Calculated properties

MgS (Cmc21) by evGW@r2SCAN → computed energy gap 5.8 eV